P-doped Si₃Ge (P-4m2) with 4.17% of the Si sites substituted (1.5×10²¹ cm⁻³), ordered alloy, periodic array of neutral dopants, site beside 4 Si, at the undoped r2SCAN lattice, site symmetry -42m, no spin-orbit coupling / LAK on r²SCAN geometries (remark: the same calculation in HSE06 missed its lab check; another form is close in energy, and other methods may prefer it; the sampled k-points may miss some valleys) / Fermi level relative to the valence band maximum 1.445 eV / electron optical mass 0.493 m₀ / unscreened plasma energy ħω_p 2.05 eV
amorphous indium gallium zinc oxide with an atomic ratio of In:Ga:Zn = 1:1:4, Zn atom (bonded to 4 O; 2.79 Å from the defect) at interstitial H (charge -1; as H on metal; nearest metals Zn at 1.6 Å, Zn at 1.9 Å, Zn at 2.6 Å, Zn at 2.8 Å and Zn at 2.9 Å) / HSE06 on r²SCAN geometries (remark: such values missed their lab check; a learned potential made the glass; usually not the lowest form at this charge; includes a lasting rearrangement of the glass; the sign means little, as η is near 1) / ⁶⁷Zn NQCC (C_Q) -14.3 MHz
aqueous SiH₂(SiH₃)–Br + H2O reaction (Si–Br cleavage, cluster model of Si following a halogen etch), associative route in pure H₂O, 3 explicit waters in addition to the reactants / PBE0-D3(BJ)/SMD//B3LYP-D4 (remark: this method missed its lab check; no saddle was found, so a constrained structure stands in for it) / Gibbs energy of activation Δ‡G for TS1 measured from the isolated reactants (formation of the Si-O bond, 25 °C) 24.9 kJ mol⁻¹
wurtzite Al₀.₇₅Sc₀.₂₅N doped with 16.7% Ga on the cation sites, (0001) film, -2% biaxial strain, one Al₂₈Sc₁₂Ga₈N₄₈ SQS / r2SCAN meta-GGA (remark: not checked against measurements) / a lattice parameter 3.167 Å / cell length c 5.156 Å
shorted FeCAP made of (001)-oriented Pca21 HfO₂ and (111)-oriented, carbon-terminated TaC electrodes, 8 cation planes thick, rock-salt TaC strained to fit the film, single domain, polarization counted from cubic fluorite / PBEsol on r²SCAN+rVV10 geometries (remark: the same calculation in r2SCAN+rVV10 missed its lab check; an electrode reconstructed; an interface reacted; includes any change in the interface's bonding) / change in electron Schottky barrier height on polarization reversal (P away from minus toward the electrode) -0.41 eV
P21/c monoclinic phase of Hf₀.₅Zr₀.₅O₂ with Sm dopants at 12.5% of cation sites and charge-neutralizing O vacancies at 3.12% of sites, fully relaxed, single Hf₁₄Zr₁₄Sm₄O₆₂ SQS / HSE06 on r²SCAN+rVV10 geometries (remark: not checked against measurements; the polar phase is strongly distorted) / ΔE relative to the polar Pca2_1 phase -35.3 meV per formula unit
adsorbed SiH₂ on alpha-cristobalite SiO₂(101), 4.9 single SiOH/nm², non-dissociative adsorption, θ = 0.61 nm⁻² / r²SCAN+rVV10 (remark: at best metastable, as a reacted form is lower in r2SCAN+rVV10) / Bader net charge on the adsorbed molecule or its fragments 0.14 e / shift in the local vacuum level above the surface upon adsorption 0.21 eV
β-Si3N4 (space group P63/m), vacancy on Si's site, charge -4, no free-carrier scattering, 1e20 defects/cm³, averaged over directions / r²SCAN + T-matrix and Boltzmann transport (remark: this method missed its lab check on dopants that give free carriers; the defect's scattering is probably a little low; this method makes the pure crystal's conductivity far too high; a defect's relative effect may be much too large; a lower structure may have been missed; this charge state may not be the stable one) / κL reduction at 300 K 59 %
bare NiAl(110), surface Al atom (bonded to 6 Ni and 2 Al, and to O of the adsorbate; 0.2 Å above the adsorbate-free surface's top heavy atom; one of 2 alike) beside intact adsorbed MoO2Cl2, coverage 1.08 per nm² / r²SCAN ΔSCF on r²SCAN+rVV10 geometries (remark: its lab check passed, but had no case like this) / aluminum 2p3/2 core-electron binding energy shift (ΔCEBE) from the same level in the substrate 0.42 eV / Al 2p3/2 BE shift from the substrate line (initial-state part only) 0.40 eV / Al 2p3/2 final-state shift vs. the substrate line 0.02 eV
O vacancy holding one H in amorphous In-Ga oxide (In:Ga = 3:1), net charge +1, H bridging three In atoms at 2.00, 2.04 and 2.17 Å, minimum H–O separation 2.66 Å / r2SCAN meta-GGA (remark: a learned potential made the glass; this method's wavenumbers just missed their lab check) / harmonic ν_max of H 1114 1/cm / net charge on H by Bader partitioning -0.49 e
clean Mo(110), reaction AlCl3 → AlCl2* + Cl* (dissociative adsorption), surface supercell of 1.12 nm² / r²SCAN+rVV10 (remark: other bonds change too) / change in the product's energy relative to the separated reactants on including ZPE 0.01 eV
bare Ru(0001), acetone adsorbed, 1.01 nm² cell / r²SCAN+rVV10 / energy of molecular adsorption, with negative values meaning bound -1.29 eV